DFT results

Calculations on rutile-type MnF2 with HSE06 hybrid DFT yield a highest Γ phonon frequency (with NAC) of 484 cm^-1.